Computed values

Within SCAN+rVV10, In2Cd2O5 [R3m] is found to have a calculated lowest direct band-gap energy E_dir of 0.487 eV.
Within HSE06+D3(BJ), InScTe3 [Cmc2_1] is found to have a calculated lowest direct band-gap energy E_dir of 1.127 eV and an orientationally averaged effective hole mass (harmonic average) of 0.328 m₀.